Computed values

Q: What does r²SCAN+U give for NiPbSi2O6 (space group C2/c, #15)?
A: The V/N is 12 Å^3/atom.

Task: estimate the HSE06 result for AlGeSbO6 (space group P42nm, #102).
Answer: calculated smallest direct gap 3.92 eV

Q: What does r²SCAN+rVV10 give for Bi3Tm2Tl5Te10 (space group C2/m, #12) (remark: 4f moments left out)?
A: The magnetic moment per atom is 0.0 μ_B/atom.

Q: What does r²SCANh give for PtSiS (space group Pc, #7)?
A: The V/N is 16 Å^3/atom.

Q: What does PBE0 give for VKF3 (space group R-3m, #166)?
A: The magnetic moment per atom is 0.0 μ_B/atom.

Q: What does PBE give for BiSBr (space group Pnma)?
A: The magnetic moment per atom is 0.0 μ_B/atom.

Task: estimate the HSE06 result for BaSrHf2O6 (space group Imm2).
Answer: calculated Eg 5.5 eV

Task: estimate the r²SCAN+U result for MnSnO4 (space group I41md).
Answer: ρ 6.15 g/cm³ and formation energy ΔEcp relative to the most competing phases 59 meV per atom

Q: What does r²SCAN+U give for FeAlO2(OH)2 (space group Cc)?
A: The V/N is 8 Å^3/atom.

Q: What does r²SCAN+U give for Mo3FeO6 (space group Pc, #7) (remark: the magnetic order is undecided)?
A: The largest atom-resolved magnetic moment is 3.33 Bohr magnetons, the μ0M is 0.00 T and the E(lowest non-FM order) − E(FM) is -62.1 meV per magnetic atom.

Task: estimate the r²SCAN result for Ni7O8 (space group Fm-3m, #225).
Answer: V/N 9 Å^3/atom

Task: estimate the r²SCAN result for Zr4AsTe3 (space group P-6m2).
Answer: incompressibility 104 GPa

Q: What does r²SCAN give for Be2Cu3F13 (space group R-3, #148)?
A: The formation energy from the elements is -2.3 eV per atom.

Q: What does r²SCAN+rVV10 give for AuLuSe2 (space group P2/c, #13)?
A: The magnetic moment per atom is 0.0 μ_B/atom.

Q: What does HSE06 give for ordered Rb0.5K1.5PtC2 (space group P-3m1, #164)?
A: The calculated smallest direct gap is 1.61 eV.

Task: estimate the r²SCAN result for ReMoVB6 (space group P3m1, #156).
Answer: magnetic moment per atom 0.0 μ_B/atom